| Formula | Symmetry | Case | Functional | Mean transverse strain [%] |
|---|---|---|---|---|
| stannite Cu2ZnSiTe4 | - | +1.5% [110] uniaxial strain | r2SCAN meta-GGA | -0.420 |
| Cl6 K3 Sc1 | R-3 | +0.8% [0001] uniaxial strain | HSE06 hybrid DFT | -0.185 |
| ordered ZnS0.5Te0.5 | P3m1 | -1.5% [0001] uniaxial strain | r2SCAN meta-GGA | 0.390 |
| wurtzite BeO | - | +1.2% [1-100] uniaxial strain | r2SCAN meta-GGA | -0.219 |
| Al1 In1 Mg1 O4 | R3m | -1% [0001] uniaxial strain | r2SCAN meta-GGA | 0.301 |
| Bi1 F1 Te1 | P3m1 | +0.8% [11-20] uniaxial strain | HSE06+D3 | -0.017 |
| Sn1 Sr4 Te5 | I4/mmm | -0.75% [001] uniaxial strain | r2SCAN meta-GGA | 0.080 |
| Mg1 O6 Zn5 | P-3m1 | -0.5% [0001] uniaxial strain | r2SCAN meta-GGA | 0.135 |
| anti-NiAs-type NbN | - | -1.6% [0001] uniaxial strain | r2SCAN meta-GGA | 0.324 |
| α-GeTe | R3m | -1% uniaxial strain along [1-100] | HSE06 hybrid DFT | 0.343 |
| In2 O6 Ti1 Zn1 | R3 | -1.5% [0001] uniaxial strain | r2SCAN meta-GGA | 0.264 |
| Gd3 O1 Zr1 | P-4m2 | -1.5% [001] uniaxial strain | DFT (PBEsol) | 0.517 |
| GeSb2Se4 | R-3m | -1.5% uniaxial strain along [0001] | r²SCAN+rVV10 | 0.285 |
| ordered In0.5Al0.5N | P3m1 | +1.5% [0001] uniaxial strain | DFT (PBEsol) | -0.367 |
| Ca1 Pt2 Y1 | P4/mmm | -0.75% [001] uniaxial strain | r2SCAN meta-GGA | 0.208 |
| La3 Mg1 Y2 | P4/mmm | -1.5% [110] uniaxial strain | DFT (PBEsol) | 0.544 |